Simulation summary

We ran ωB97M-V//ωB97X-D3(BJ) on gaseous MoCp2H (name: bis(cyclopentadienyl)hydridomolybdenum) and found that its Mo 4d character of the added electron's orbital in the geometry-optimised anion is 77 %, its C 2p character of the added electron's orbital in the geometry-optimised anion is 14 %, its Mo 5s character of the added electron's orbital in the geometry-optimised anion is 4 % and its excess-electron orbital RMS radius (optimised anion) is 1.6 angstrom.
When Hf(NMe2)4 adsorbed on W(110), with half a layer of O in threefold hollows (2×1) (undissociated, 0.88 molecules/nm²) is calculated with vdW-DF2 (remark: not checked against measurements; partly dissociated, with a bond stretched by over 18%; at best metastable, as a reacted form is lower in r2SCAN+rVV10), the E_slab+ads − E_slab − E_ads,free is -1.76 eV.
We ran r2SCAN ΔSCF on r2SCAN+rVV10 geometries on a C atom (bonded to H and 2 C; C-C 1.34 to 1.46 Å; one of 2 alike) of gaseous 1,3-cyclohexadiene (chd) (isolated molecule) and found that its E_B(C 1s) (E_vac = 0, calibrated to one experimental line) is 290.20 eV, its C 1s binding energy shift relative to C bonded to 4 H in gas-phase CH4 is -0.64 eV, its C 1s CLS in the initial-state approximation, relative to C bonded to 4 H in an isolated CH4 molecule is 0.49 eV and its final-state contribution to the C 1s core-level shift relative to C bonded to 4 H in gas-phase CH4 is -1.13 eV.
We ran a collision-limit estimate on r2SCAN-D4//PBE0-D3(BJ) on the gas-phase reaction [Ba(OMe)2]2 → 2 Ba(OMe)2 (remark: not checked against measurements) and found that its common logarithm of an upper bound on the high-pressure-limit rate constant in s⁻¹ at 200 °C is -1.2, its common logarithm of an upper bound on the high-pressure-limit rate constant in s⁻¹ at 300 °C is 2.6 and its common logarithm of an upper bound on the high-pressure-limit rate constant in s⁻¹ at 400 °C is 5.2.
We ran RPBE//rev-vdW-DF2 on the reaction Sc(Me-amd)* → Sc* + Me-amd* on Sc/Si-terminated ScSi(010) (axes c < a < b) (Me-amd: N,N'-dimethylacetamidinate) (remark: this method puts whole depositions too far uphill; the program warned about an electronic state) and found that its ΔE_r (each adsorbed species calculated separately) is 0.73 eV.
We ran harmonic transition-state theory on optB88-vdW//rev-vdW-DF2 on the reaction SiBr2CH3* → CH3* + SiBr2* on Si-terminated C54-TiSi2(111) (remark: the same calculation in rev-vdW-DF2 missed its lab check on barriers) and found that its 200 °C forward rate constant, log10(k/s⁻¹) is 2.6, its 300 °C forward rate constant, log10(k/s⁻¹) is 4.4, its 400 °C forward rate constant, log10(k/s⁻¹) is 5.6 and its common logarithm of the rate constant of the back reaction in s⁻¹ per site, at 300 °C and unit coverages is 7.7.
We ran PBEsol on rescaled r2SCAN geometries on RhSi in P213 (remark: not checked against measurements) and found that its bulk ballistic conductance per unit area along [10-1] at 300 K is 0.101 ×10¹⁵ S/m².
We ran RPBE//rev-vdW-DF2 on the elementary step MoOF* → MoF* + O* on N-covered Mo(110) with 7.1 preadsorbed N atoms per nm² (slab cell with a surface area of 1.12 nm²) (remark: the layer rearranges into a higher form than its reference, and a lower one may exist; the barrier may be too high, as the path starts above the reactants' lowest state; the saddle has no imaginary mode on a rigid slab) and found that its activation energy from the adsorbed reactant is 0.38 eV and its activation barrier for the back reaction starting from separately adsorbed products is 1.07 eV.
When an In atom (neighbours O at 2.11, 2.13, 2.15, 2.17 and 2.26 Å; nearest metal In at 3.16 Å; 4.7 Å from the defect) at an O vacancy (charge +1; the missing O was bonded to 3 In and 1 Ga; nearest metals In at 1.9 Å, In at 2.1 Å, Ga at 2.2 Å, In at 2.7 Å and Ga at 3.3 Å) in amorphous ternary oxide containing indium and gallium in a mole ratio of 2 to 1 is calculated with r2SCAN (remark: not checked against measurements; a learned potential made the glass; this method's Ga and In couplings were 30 to 70% too small in two measured radicals; the isotropic part lacks core polarization; this form is never the stable one in HSE06), the Fermi contact term for ¹¹⁵In is 46.9 MHz, the weakest principal hyperfine coupling to the indium-115 nucleus is 45.5 MHz, the principal ¹¹⁵In hyperfine coupling constant of intermediate magnitude is 45.7 MHz and the largest-magnitude principal value of the ¹¹⁵In hyperfine tensor is 49.5 MHz.
When the reaction [C4H11N]* + MoCl5 → [C4H11N]·MoCl5 at a full inhibitor layer of butylamine (bound by BuNH2 → C4H11N*; 1.7 per nm²) on amorphous Si3N4 with 4.3×10¹⁴ cm⁻² NH2 and 4.3×10¹⁴ cm⁻² NH (cell footprint 1.16 nm², gas pressure set to 10 Pa) is calculated with transition-state theory on r2SCAN+rVV10 (remark: not checked against measurements; an unconfirmed saddle; its edge-sharing tetrahedra may be unusually reactive; one patch of a glass that a learned potential made; the slab has a lower form; with estimated vibrations), the log10 of the prefactor of the reaction from the adsorbed state in s⁻¹ at 400 °C is 13.2 and the log10 k_fwd (k_fwd in s⁻¹, adsorbed reactant) at 400 °C is 1.6.
We ran r2SCAN+rVV10 on Mo_3 cluster on uncovered β-Mo2N(001) (lowest-energy structure found, unreacted with the surface) (remark: this method missed its lab check; rests on an intact structure that is metastable against reacting with the surface; the program warned about an electronic state; the slab's magnetism may be an artefact) and found that its E_(N−1) + E_1 − E_N (adsorbed clusters and isolated adatom) is 1.12 eV.
We ran r2SCAN+rVV10 on rutile-phase TiO2 containing 1 La in place of Ti and 1 Cl in place of O per 8 formula units (energetically preferred among the configurations studied, free of stress, space group No. 44 (Imm2), a ≤ b (ideal rutile host axes)) (remark: not checked against measurements) and found that its a is 4.891 angstrom, its b is 4.891 angstrom, its unit-cell dimension c is 3.054 angstrom, its V/Z is 36.18 Å^3 and its largest absolute difference between a cell angle and 90° is 7.9 degrees.
When [Ce(C6H5O7)(H2O)6] in water (capped square antiprismatic, doublet, ligand bound by 1 alcohol OH and 2 carboxyl O, protonated at coordinated alcohol O; ligand, in any protonation state: citrate) is calculated with ωB97M-V/SMD//B3LYP-D4 with no outer waters, the lowest Ce–O(carboxyl) Wiberg bond index is 0.35, the maximum Ce–O(carboxyl) Wiberg bond index (WBI) is 0.43, the Wiberg bond order from Ce to the ligand's alcohol OH is 0.34, the Ce–O_w Wiberg bond index (min) is 0.26 and the max Wiberg BO for Ce–aqua bonds is 0.28.
When scission of CH3C(O)CHCCH2* into CH3CCHCCH2* and O* on the (011) face of PtSi terminated by Si (axes b < a < c) is calculated with r2SCAN+rVV10//rev-vdW-DF2 (remark: not checked against measurements; the surface itself rearranges), the ΔE_r (each adsorbed species calculated separately) is -0.19 eV.
We ran LAK on MgZn2-type KAg2 (crystal structure from r2SCAN) and found that its resistivity–mean free path product for transport along a, constant-λ approximation is 19.5 ×10⁻¹⁶ Ω m², its ρ₀λ product along c (constant mean free path approximation) is 22.3 ×10⁻¹⁶ Ω m² and its constant-mean-free-path ρλ (harmonic mean over the three principal axes) is 20.3 ×10⁻¹⁶ Ω m².
We ran HSE06 on r2SCAN geometries on an O atom (bonded to 1 In, 2 Ga and 1 Zn; 3.53 Å from the defect) at an O vacancy holding one H (charge +1; as H on metal; the missing O was bonded to 1 In, 1 Ga and 1 Zn; nearest metals Ga at 1.7 Å, Zn at 2.1 Å, In at 2.3 Å, Zn at 2.8 Å and Zn at 3.0 Å) in a-InGaZnO4 (remark: such values missed their lab check; a learned potential made the glass) and found that its ¹⁷O NMR quadrupolar coupling parameter C_Q is -3.51 MHz.
We ran rev-vdW-DF2 on CH3O adlayer on Al-terminated Al3Ti(110) (slab cell with a surface area of 1.4 nm²) (remark: the surface itself rearranges; at best metastable in rev-vdW-DF2) and found that its work function at a coverage of 10.7 per nm² is 1.98 eV and its mean Bader charge per adsorbate at 10.7 per nm² is -0.93 e.
When a free-standing (110) film of 4 cation layers cut from rutile (P42/mnm) GeO2 (bare) is calculated with one-shot HSE06 on r2SCAN+rVV10 orbitals and geometries (remark: not checked against measurements; the k-mesh can miss a band edge), the EA (bulk band edge, mean of both faces) is 5.76 eV.
When the gas-phase formation of WOCl3I and SiH2ClI from WOCl4 and SiH2I2 via ligand exchange is calculated with ωB97X-D3(BJ), the length of the newly formed W–I bond in the first product is 2.62 angstrom, the W–I Mayer bond order in the first product (new bond) is 1.12, the net atomic charge of W in the first product by Hirshfeld partitioning is 0.63 e, the r_Si–Cl (new bond in product 2) is 2.04 angstrom, the Mayer bond order between the newly bonded Si and Cl atoms in the second product is 1.18 and the Hirshfeld charge of the silicon atom in the second product is 0.30 e.
When the anatase polymorph of TiO2 with 2 Sc and 2 Ta incorporated substitutionally at Ti sites for every 8 formula units (stress-free P-1 cell, most stable atomic arrangement found) is calculated with r2SCAN+rVV10 (remark: not checked against measurements), the smallest lattice constant is 3.851 angstrom, the median of the lattice constants a, b and c is 3.852 angstrom, the longest lattice parameter is 9.864 angstrom, the V/Z is 36.58 Å^3 and the maximum ionic displacement relative to the ideal sites is 0.17 angstrom.
When the ligand transfer F* + AlCl(CH3)2 → Cl* + AlF(CH3)2, which hands Cl to a top Al atom (originally bonded to 4 F and 2 O) on a-AlOF (1.39 nm² slab cell) is calculated with transition-state theory on r2SCAN+rVV10 (remark: this method missed its lab check on barriers; a higher saddle may lie on the way; a lower path may exist; one site of one small amorphous model; the barrier may be largely the molecule's release from another site; the products lie above the transition state; the starting site has a lower form), the log10 of the kinetic constant in s⁻¹ for the adsorbed molecule passing over the barrier at 150 °C is -8.4, the log10 of the kinetic constant in s⁻¹ for the adsorbed molecule passing over the barrier at 250 °C is -4.4 and the log10 of the kinetic constant in s⁻¹ for the adsorbed molecule passing over the barrier at 350 °C is -1.8.
When perovskite-phase SrTiO3 with 1 aluminum substituted for titanium and 1 hydrogen interstitial for every 8 formula units (most favorable arrangement found, cell and ions relaxed, space group P1, pseudo-cubic axes with a ≤ b ≤ c, monodomain fixed-strain response at 0 K) is calculated with r2SCAN+rVV10 with PBEsol's Born charges and ε∞ (remark: this method missed its lab check; a very soft mode makes the permittivity uncertain along one axis; functionals disagree over twofold along one direction; the cell is polar, so this may be a frozen ferroelectric's response; omits the quantum motion that keeps real SrTiO3 non-polar), the directionally averaged static relative permittivity ε_r is 254, the static dielectric tensor component ε_aa is 120, the static dielectric constant along b is 121 and the static permittivity ε_c is 520.
We ran r2SCAN on HSE06 geometries on H in an interstitial position neighboring N in an interstitial position in monoclinic hafnium oxide in P2_1/c (charge -1, spin 1/2, about C1 symmetry, nucleus: Hf with 7 O at 2.05 to 2.33 Å and 1 N at 2.28 Å, 2.28 Å from the atom with the most spin) (remark: this charge is never the stable one; the isotropic part lacks core polarization) and found that its A_iso(¹⁷⁷Hf) is -17.7 MHz and its ¹⁷⁷Hf anisotropic hyperfine parameter b (A∥ = a + 2b) is 2.07 MHz.
When P42/nmc tetragonal HfO2, Gd on 6.25% of cation sites, compensating O vacancies on 1.56% of O sites (ε_xx = ε_yy = +1% referred to the polar phase's (111) plane, this phase's own lowest-energy orientation, one SQS realization, Hf30Gd2O63) is calculated with r2SCAN+rVV10 (remark: this method missed its lab check; the tetragonal cell is distorted, and is tetragonal only on average), the mean static k value at fixed strain is 31.8, the static relative permittivity perpendicular to the film plane, strain held fixed, 4-fold axis inclined about 55° to the normal is 27.3, the lowest principal low-frequency permittivity at constant strain, electronic plus ionic is 19.5, the intermediate principal clamped static permittivity ε^S is 32.2 and the ε_max^S (static, largest principal value) is 43.7.
When trivalent Si center back-bonded to two N atoms and one O atom near the Si(001)/Si4O5N2 interface (4.1 Å into the amorphous Si4O5N2 from interface 1, total charge 0, reaction: Si-F + H2O → Si-OH + HF) is calculated with r2SCAN (remark: one path at one site in one model; an end point may not be fully relaxed; the path dips below its end; the products have a lower arrangement; only H's modes are counted; not checked against measurements), the ZPE correction to the forward barrier (H) is -0.143 eV, the ΔE_ZPE‡ (forward, D) is -0.101 eV, the ΔZPE‡_rev (H) is -0.109 eV, the zero-point vibrational energy correction to the reverse activation barrier, deuterium isotope is -0.077 eV, the ΔZPE of reaction for H is -0.035 eV and the zero-point energy contribution to ΔE of reaction, with deuterium is -0.025 eV.
We ran rev-vdW-DF2//r2SCAN+rVV10 on the reaction O(surface) + F2(g) → 2 F(surface) + 1/2 O2(g) on fluorinated wurtzite ZnO(0001) surface with an initial bridging F coverage of 5.6 nm⁻² and 2.8 O atoms per nm² each replaced by 2 F atoms (1.08 nm² slab cell) (remark: not checked against measurements; a rebuilt layer, which a real surface needn't reach; the polar slab has an unscreened field) and found that its mean reaction energy between zero coverage and this coverage is -4.49 eV.
When N on O's site in amorphous Ga2O3 (at an O site originally bonded to Ga at 1.82 Å, Ga at 1.91 Å, Ga at 1.95 Å) is calculated with r2SCAN (remark: a learned potential made the glass; not checked against measurements, and a related check on crystals missed; one site in one model), the (1-/1+) defect level above the top of the valence band is 1.42 eV.
When Ge-Ge bond cleavage by F⁻ in the germanium cluster model GeF3-GeH3 in water (3 additional explicit water molecules, 1 M etchant, associative mechanism) is calculated with ωB97M-V/SMD//B3LYP-D4 (remark: this method missed its lab check), the relative Gibbs energy of the pre-reactive complex (25 °C, separated reactants as zero) is 36.4 kJ/mol, the Gibbs free energy of the first intermediate (adduct) relative to the separated reactants at 25 °C is -9.5 kJ/mol, the ΔG_TS2 relative to the free reactants (Ge-O bond forming, T = 25 °C) is 6.4 kJ/mol, the Gibbs free energy of the second intermediate (adduct) relative to the separated reactants at 25 °C is 2.1 kJ/mol, the Gibbs energy of the third transition state relative to the separated reactants (Ge-Ge breaks and H transfer, 25 °C) is 135.7 kJ/mol and the free energy of the third intermediate, with the bond cleaved and a new group attached to the centre, with respect to the isolated reactants at 25 °C is 127.8 kJ/mol.
When the (21-31) twin boundary in hcp ruthenium containing carbon impurities (solute concentration per unit boundary area: 1.07 nm⁻²) is calculated with r2SCAN (remark: this method missed its lab check), the energy change on moving the solute from its most stable bulk Ru site to the most stable segregation site (negative if bound) is -1.44 eV.
We ran RPBE on one adsorbed Co atom at an A-type step (square, {100}-like step face) on Co(0001) (remark: the same calculation in r2SCAN+rVV10 missed its lab check on metal adatoms) and found that its ΔE_ads at the bottom of the step, from the free atom (negative for exothermic adsorption) is -4.066 eV.
We ran transition-state theory on r2SCAN+rVV10 on one H2 molecule in SiO2 (amorphous) (at one cell's limiting aperture, a ring window of 9 Si and 9 O atoms, centered 2.25 Å from the closest atom of the undeformed glass, nearest contact H–O 2.18 Å) (remark: not checked against measurements; a learned potential made the glass; uncertain by an order of magnitude or more) and found that its base-10 logarithm of the gas permeability of that cell in mol/(m·s·Pa) at 25 °C in the dilute limit is -19.6, its base-10 logarithm of the gas permeability of that cell in mol/(m·s·Pa) at 200 °C in the dilute limit is -17.1, its base-10 logarithm of the gas permeability of that cell in mol/(m·s·Pa) at 400 °C in the dilute limit is -15.8 and its base-10 logarithm of the gas permeability of that cell in mol/(m·s·Pa) at 900 °C in the dilute limit is -14.4.
When an Al atom (bonded to 5 O at 1.79 to 1.99 Å; 5.6 Å into the amorphous Al2O3 from the interface) in a stack of a-Al2O3 on a-SiO2 is calculated with HSE06 ΔSCF (remark: atoms' shifts narrowly missed their lab check; one small model of the interface; the frozen core made Al's shifts 12% off in test molecules), the Al 2p BE shift (reference: mean peak position inside the amorphous Al2O3 film) is 0.16 eV.